amorphous indium gallium zinc oxide with an atomic ratio of In:Ga:Zn = 1:3:2, O atom (bonded to 2 In and 1 Ga; 3.45 Å from the defect) at interstitial H (charge +1; as a hydroxyl; nearest metals Ga at 2.4 Å, In at 2.7 Å, In at 2.7 Å, Ga at 3.0 Å and Zn at 3.3 Å) / r²SCAN (remark: not checked against measurements; a learned potential made the glass; without the cell's charged background, about 0.2 eV higher per unit of positive charge; with the core hole its sign may differ) / initial-state O 1s binding-energy shift (relative to its element's mean in the defect-free film) -0.18 eV / initial-state O 1s binding-energy shift (relative to the same atom without the defect) 0.39 eV
In-Zn-O in the amorphous phase (In:Zn at. ratio 1:3), O atom (of a hydroxyl; neighbours Zn at 1.96 Å (which has 4 O), Zn at 2.10 Å (5 O), Zn at 2.13 Å (4 O); H at 0.981 Å; 0.98 Å from the defect) at interstitial H (charge +1; as a hydroxyl; nearest metals Zn at 2.5 Å, Zn at 2.5 Å, Zn at 2.6 Å, Zn at 2.6 Å and Zn at 2.6 Å) / r²SCAN (remark: not checked against measurements; a learned potential made the glass; includes a lasting rearrangement of the glass; without the cell's charged background, about 0.2 eV higher per unit of positive charge; with the core hole its sign may differ) / initial-state O 1s binding-energy shift (relative to its element's mean in the defect-free film) 0.81 eV / initial-state O 1s binding-energy shift (relative to the same atom without the defect) 1.19 eV
amorphous indium gallium zinc oxide with an atomic ratio of In:Ga:Zn = 5:1:6, O atom (bonded to 1 In and 3 Zn; 3.71 Å from the defect) at interstitial H (charge +1; as a hydroxyl; nearest metals In at 2.5 Å, In at 2.7 Å, In at 2.7 Å, Zn at 2.8 Å and Zn at 3.0 Å) / r²SCAN (remark: not checked against measurements; a learned potential made the glass; without the cell's charged background, about 0.2 eV higher per unit of positive charge; with the core hole its sign may differ) / initial-state O 1s binding-energy shift (relative to its element's mean in the defect-free film) 0.27 eV / initial-state O 1s binding-energy shift (relative to the same atom without the defect) -0.14 eV
a-InGaZnO₄ at a low density of 5.24 g/cm³, O atom (bonded to 1 Ga and 2 Zn; 3.82 Å from the defect) at an O vacancy (charge +2; the missing O was bonded to 2 In, 1 Ga and 1 Zn; nearest metals Zn at 1.9 Å, Ga at 2.0 Å, In at 2.3 Å, In at 3.1 Å and In at 3.6 Å) / r²SCAN (remark: not checked against measurements; a learned potential made the glass; includes a lasting rearrangement of the glass; without the cell's charged background, about 0.2 eV higher per unit of positive charge; with the core hole its sign may differ) / initial-state O 1s binding-energy shift (relative to its element's mean in the defect-free film) 0.35 eV / initial-state O 1s binding-energy shift (relative to the same atom without the defect) 0.36 eV
amorphous Al₂O₃ on an amorphous InGa₃Zn₂O₈ substrate, model's only O atom bonded to two Al, one Ga and one In in the amorphous Al2O3 in a stack / PBEsol on HSE06 geometries (remark: atoms' shifts narrowly missed their lab check; one small model of the interface; includes this model's interface dipole) / initial-state O 1s binding-energy shift (relative to the mean line inside the amorphous InGa3Zn2O8) -0.31 eV
amorphous indium gallium zinc oxide with an atomic ratio of In:Ga:Zn = 1:4:1, O atom (bonded to 3 Ga; 2.94 Å from the defect) at an O vacancy holding one H (charge +1; as H on metal; the missing O was bonded to 3 Ga; nearest metals Ga at 1.8 Å, Ga at 2.0 Å, Ga at 2.2 Å, Ga at 3.1 Å and Zn at 3.1 Å) / r²SCAN (remark: not checked against measurements; a learned potential made the glass; without the cell's charged background, about 0.2 eV higher per unit of positive charge; with the core hole its sign may differ) / initial-state O 1s binding-energy shift (relative to its element's mean in the defect-free film) -0.03 eV / initial-state O 1s binding-energy shift (relative to the same atom without the defect) 0.02 eV
amorphous indium gallium zinc oxide with an atomic ratio of In:Ga:Zn = 1:2:1, O atom (bonded to 1 In, 1 Ga and 1 Zn; 2.99 Å from the defect) at an O vacancy holding two H (charge 0; as two H on metals; the missing O was bonded to 1 Ga and 3 Zn; nearest metals Zn at 1.7 Å, Zn at 1.9 Å, Zn at 1.9 Å, Ga at 2.4 Å and In at 3.5 Å) / r²SCAN (remark: not checked against measurements; a learned potential made the glass; includes a lasting rearrangement of the glass; with the core hole its sign may differ) / initial-state O 1s binding-energy shift (relative to its element's mean in the defect-free film) 0.23 eV / initial-state O 1s binding-energy shift (relative to the same atom without the defect) 0.10 eV
amorphous Ga2O3, O atom (bonded to 3 Ga; to 4 Ga without the defect; 3.83 Å from the defect) at an O vacancy holding one H (charge +1; as H on metal; the missing O was bonded to 3 Ga; nearest metals Ga at 1.7 Å, Ga at 1.9 Å, Ga at 2.1 Å, Ga at 3.3 Å and Ga at 3.4 Å) / r²SCAN (remark: not checked against measurements; a learned potential made the glass; without the cell's charged background, about 0.2 eV higher per unit of positive charge; with the core hole its sign may differ) / initial-state O 1s binding-energy shift (relative to its element's mean in the defect-free film) 0.56 eV / initial-state O 1s binding-energy shift (relative to the same atom without the defect) 0.53 eV
amorphous In-Ga oxide (In:Ga = 1:1), interstitial H (charge -1) / r²SCAN (remark: not checked against measurements; a learned potential made the glass; without the cell's charged background, about 0.2 eV higher per unit of positive charge; with the core hole its sign may differ; some sites include a lasting rearrangement of the glass; most sites probably have a lower form) / initial-state O 1s binding-energy shift (averaged over the O within 4 Å of the defect, relative to the same atoms without it, mean over 16 sites) -0.12 eV / initial-state O 1s binding-energy shift (averaged over the O within 4 Å of the defect, relative to the same atoms without it, lowest of 16 sites) -0.30 eV / initial-state O 1s binding-energy shift (averaged over the O within 4 Å of the defect, relative to the same atoms without it, highest of 16 sites) 0.06 eV
amorphous indium gallium zinc oxide with an atomic ratio of In:Ga:Zn = 3:1:1, O atom (bonded to 3 In and 1 Ga; 2.98 Å from the defect) at an O vacancy holding two H (charge 0; as two H on metals; the missing O was bonded to 2 In and 2 Zn; nearest metals Zn at 1.9 Å, In at 2.2 Å, Zn at 2.5 Å, In at 2.5 Å and Zn at 3.0 Å) / r²SCAN (remark: not checked against measurements; a learned potential made the glass; with the core hole its sign may differ) / initial-state O 1s binding-energy shift (relative to its element's mean in the defect-free film) 0.18 eV / initial-state O 1s binding-energy shift (relative to the same atom without the defect) 0.04 eV
amorphous In-Ga-Zn oxide (In:Ga:Zn = 2:1:1), O atom (bonded to 3 In and 1 Zn; 2.73 Å from the defect) at an O vacancy holding one H (charge +1; as H on metal; the missing O was bonded to 4 In; nearest metals In at 2.0 Å, In at 2.3 Å, In at 2.5 Å, In at 2.7 Å and In at 3.6 Å) / r²SCAN (remark: not checked against measurements; a learned potential made the glass; without the cell's charged background, about 0.2 eV higher per unit of positive charge; with the core hole its sign may differ) / initial-state O 1s binding-energy shift (relative to its element's mean in the defect-free film) 0.64 eV / initial-state O 1s binding-energy shift (relative to the same atom without the defect) 0.38 eV
amorphous indium gallium zinc oxide with an atomic ratio of In:Ga:Zn = 5:1:3, O atom (bonded to 4 In and 1 Zn; to 3 In and 1 Zn without the defect; 3.00 Å from the defect) at interstitial H (charge -1; as H on metal; nearest metals In at 1.8 Å, Ga at 2.0 Å, Ga at 2.6 Å, Zn at 2.8 Å and In at 3.4 Å) / r²SCAN (remark: not checked against measurements; a learned potential made the glass; usually not the lowest form at this charge; without the cell's charged background, about 0.2 eV higher per unit of positive charge; with the core hole its sign may differ) / initial-state O 1s binding-energy shift (relative to its element's mean in the defect-free film) -0.18 eV / initial-state O 1s binding-energy shift (relative to the same atom without the defect) -0.10 eV
Ga-Zn-O in the amorphous phase (Ga:Zn at. ratio 5:1), O atom (bonded to 3 Ga; 3.84 Å from the defect) at an O vacancy (charge 0; the missing O was bonded to 2 Ga and 2 Zn; nearest metals Ga at 1.5 Å, Ga at 1.7 Å, Zn at 2.5 Å, Zn at 2.6 Å and Ga at 3.3 Å) / r²SCAN (remark: not checked against measurements; a learned potential made the glass; with the core hole its sign may differ) / initial-state O 1s binding-energy shift (relative to its element's mean in the defect-free film) 0.04 eV / initial-state O 1s binding-energy shift (relative to the same atom without the defect) -0.11 eV
amorphous Ga-Zn oxide (Ga:Zn = 1:2), O atom (bonded to 1 Ga and 3 Zn; 3.30 Å from the defect) at an O vacancy (charge +2; the missing O was bonded to 4 Zn; nearest metals Zn at 2.2 Å, Zn at 2.6 Å, Zn at 3.0 Å, Ga at 3.1 Å and Zn at 3.2 Å) / r²SCAN (remark: not checked against measurements; a learned potential made the glass; without the cell's charged background, about 0.2 eV higher per unit of positive charge; with the core hole its sign may differ) / initial-state O 1s binding-energy shift (relative to its element's mean in the defect-free film) 0.00 eV / initial-state O 1s binding-energy shift (relative to the same atom without the defect) -0.54 eV
In-Zn-O in the amorphous phase (In:Zn at. ratio 1:5), O atom (bonded to 4 Zn; 2.56 Å from the defect) at an O vacancy holding one H (charge -1; as H on metal; the missing O was bonded to 4 Zn; nearest metals Zn at 1.8 Å, Zn at 1.9 Å, Zn at 2.1 Å, Zn at 2.7 Å and Zn at 3.1 Å) / r²SCAN (remark: not checked against measurements; a learned potential made the glass; it may ionize in a larger cell; metals trap two of the electrons, and in HSE06 such forms are almost never as stable as charge +1; without the cell's charged background, about 0.2 eV higher per unit of positive charge; with the core hole its sign may differ) / initial-state O 1s binding-energy shift (relative to its element's mean in the defect-free film) -0.01 eV / initial-state O 1s binding-energy shift (relative to the same atom without the defect) 0.09 eV
amorphous In-Ga-Zn oxide (In:Ga:Zn = 1:3:6), O atom (bonded to 3 Ga; 3.78 Å from the defect) at interstitial H (charge -1; as a hydroxyl; nearest metals Zn at 2.5 Å, Zn at 2.5 Å, Zn at 2.6 Å, Zn at 2.8 Å and Zn at 3.0 Å) / r²SCAN (remark: not checked against measurements; a learned potential made the glass; it may ionize in a larger cell; metals trap two of the electrons, and in HSE06 such forms are almost never as stable as charge +1; without the cell's charged background, about 0.2 eV higher per unit of positive charge; with the core hole its sign may differ) / initial-state O 1s binding-energy shift (relative to its element's mean in the defect-free film) 0.50 eV / initial-state O 1s binding-energy shift (relative to the same atom without the defect) -0.13 eV
amorphous indium gallium zinc oxide with an atomic ratio of In:Ga:Zn = 2:2:1, O atom (bonded to 3 In and 1 Ga; to 2 In and 1 Ga without the defect; 2.68 Å from the defect) at interstitial H (charge -1; as H on metal; nearest metals Ga at 1.6 Å, In at 2.7 Å, Zn at 2.8 Å, In at 3.1 Å and Ga at 3.5 Å) / r²SCAN (remark: not checked against measurements; a learned potential made the glass; usually not the lowest form at this charge; includes a lasting rearrangement of the glass; without the cell's charged background, about 0.2 eV higher per unit of positive charge; with the core hole its sign may differ) / initial-state O 1s binding-energy shift (relative to its element's mean in the defect-free film) -0.30 eV / initial-state O 1s binding-energy shift (relative to the same atom without the defect) -0.26 eV
amorphous In-Zn oxide (In:Zn = 1:1), O atom (bonded to 1 In and 3 Zn; 3.32 Å from the defect) at interstitial H (charge -1; as H on metal; nearest metals In at 1.8 Å, Zn at 2.3 Å, Zn at 2.7 Å, Zn at 2.9 Å and Zn at 3.0 Å) / r²SCAN (remark: not checked against measurements; a learned potential made the glass; usually not the lowest form at this charge; includes a lasting rearrangement of the glass; without the cell's charged background, about 0.2 eV higher per unit of positive charge; with the core hole its sign may differ) / initial-state O 1s binding-energy shift (relative to its element's mean in the defect-free film) 0.10 eV / initial-state O 1s binding-energy shift (relative to the same atom without the defect) 0.03 eV
amorphous indium gallium zinc oxide with an atomic ratio of In:Ga:Zn = 1:1:4, O atom (bonded to 4 Zn; 3.42 Å from the defect) at interstitial H (charge +1; as a hydroxyl; nearest metals Zn at 2.5 Å, Zn at 2.5 Å, Zn at 2.6 Å, Zn at 2.7 Å and Ga at 3.2 Å) / r²SCAN (remark: not checked against measurements; a learned potential made the glass; without the cell's charged background, about 0.2 eV higher per unit of positive charge; with the core hole its sign may differ) / initial-state O 1s binding-energy shift (relative to its element's mean in the defect-free film) -0.42 eV / initial-state O 1s binding-energy shift (relative to the same atom without the defect) 0.04 eV
non-crystalline In₂O₃, O atom (bonded to 4 In; 3.28 Å from the defect) at an O vacancy (charge 0; the missing O was bonded to 4 In; nearest metals In at 1.6 Å, In at 1.8 Å, In at 2.2 Å, In at 2.5 Å and In at 3.6 Å) / r²SCAN (remark: not checked against measurements; a learned potential made the glass; with the core hole its sign may differ) / initial-state O 1s binding-energy shift (relative to its element's mean in the defect-free film) 0.14 eV / initial-state O 1s binding-energy shift (relative to the same atom without the defect) 0.13 eV
In-Zn-O in the amorphous phase (In:Zn at. ratio 2:1), O atom (bonded to 2 In and 1 Zn; 3.17 Å from the defect) at interstitial H (charge -1; as H on metal; nearest metals Zn at 1.7 Å, In at 2.0 Å, Zn at 2.7 Å, In at 2.8 Å and In at 3.2 Å) / r²SCAN (remark: not checked against measurements; a learned potential made the glass; usually not the lowest form at this charge; without the cell's charged background, about 0.2 eV higher per unit of positive charge; with the core hole its sign may differ) / initial-state O 1s binding-energy shift (relative to its element's mean in the defect-free film) -0.17 eV / initial-state O 1s binding-energy shift (relative to the same atom without the defect) 0.18 eV
Ga-Zn-O in the amorphous phase (Ga:Zn at. ratio 1:1), O atom (bonded to 2 Ga and 1 Zn; 3.62 Å from the defect) at an O vacancy holding one H (charge +1; as H on metal; the missing O was bonded to 2 Ga and 1 Zn; nearest metals Zn at 1.9 Å, Ga at 2.1 Å, Ga at 2.2 Å, Ga at 3.2 Å and Zn at 3.2 Å) / r²SCAN (remark: not checked against measurements; a learned potential made the glass; without the cell's charged background, about 0.2 eV higher per unit of positive charge; with the core hole its sign may differ) / initial-state O 1s binding-energy shift (relative to its element's mean in the defect-free film) 0.01 eV / initial-state O 1s binding-energy shift (relative to the same atom without the defect) -0.14 eV
amorphous In-Ga-Zn oxide (In:Ga:Zn = 3:2:1), O atom (bonded to 3 In; to 3 In and 1 Ga without the defect; 3.53 Å from the defect) at interstitial H (charge -1; as a hydroxyl; nearest metals In at 2.6 Å, In at 2.7 Å, In at 2.9 Å, In at 2.9 Å and Ga at 3.2 Å) / r²SCAN (remark: not checked against measurements; a learned potential made the glass; it may ionize in a larger cell; metals trap two of the electrons, and in HSE06 such forms are almost never as stable as charge +1; without the cell's charged background, about 0.2 eV higher per unit of positive charge; with the core hole its sign may differ) / initial-state O 1s binding-energy shift (relative to its element's mean in the defect-free film) -0.46 eV / initial-state O 1s binding-energy shift (relative to the same atom without the defect) -0.15 eV
amorphous indium gallium zinc oxide with an atomic ratio of In:Ga:Zn = 4:1:1, O atom (bonded to 3 In and 1 Ga; 3.08 Å from the defect) at an O vacancy holding one H (charge +1; as H on metal; the missing O was bonded to 2 In, 1 Ga and 1 Zn; nearest metals Ga at 2.0 Å, Zn at 2.2 Å, In at 2.4 Å, In at 2.6 Å and In at 2.8 Å) / r²SCAN (remark: not checked against measurements; a learned potential made the glass; without the cell's charged background, about 0.2 eV higher per unit of positive charge; with the core hole its sign may differ) / initial-state O 1s binding-energy shift (relative to its element's mean in the defect-free film) -0.06 eV / initial-state O 1s binding-energy shift (relative to the same atom without the defect) 0.05 eV